Formula; Case; Functional; Remark; Result
fluorinated m-HfO₂(001) with 7.6 bridging F/nm²; "Cl atom (in ClF2; bonded to 2 F, and to O of the surface) of reacted ClF3 (split into ClF2 (on O) and F (on Hf)), coverage 0.95 per nm²"; r2SCAN on r2SCAN+rVV10 geometries; "one of several forms of this termination; the surface is metastable, as it has a lower form; other products may be lower; less sure, as electrons probably drifted into a level that the hole pulls down"; "Bader charge of Cl (with the core hole, counting its charge) 1.21 e; adsorbate's gain of Bader electrons with the core hole (which overstates the charge transfer) 0.47"
2×1-reconstructed Ge(100) slab with both atoms of every dimer singly H-terminated; "Cl atom (bonded to Ge of the surface; one of 2 alike) of reacted Cl2 (split into 2 × Cl (on Ge)), coverage 0.78 per nm²"; r2SCAN on r2SCAN+rVV10 geometries; other products may be lower; "Bader charge of Cl (ground state) -0.58 e; Bader charge of Cl (with the core hole, counting its charge) 0.07 e; adsorbate's gain of Bader electrons with the core hole (which overstates the charge transfer) 0.32"
clean (010) face of orthorhombic NiSi (Pnma, shortest axis b); Cl atom (bonded to W) of intact adsorbed WCl5, coverage 0.89 per nm²; r2SCAN on r2SCAN+rVV10 geometries; "the thin slab distorts; the surface is metastable, as it has a lower form; at best metastable, as a reacted form is lower"; Bader charge of Cl (ground state) -0.51 e
adsorbate-free Rh(111); Cl atom (bonded to 3 Rh of the surface) of the adsorbed product of the step TaCl5 → TaCl4* + Cl*, coverage 1.01 per nm²; r2SCAN on r2SCAN+rVV10 geometries; the product may have lower forms; "Bader charge of Cl (ground state) -0.39 e; Bader charge of Cl (with the core hole, counting its charge) 0.00 e; adsorbate's gain of Bader electrons with the core hole (which overstates the charge transfer) 0.68"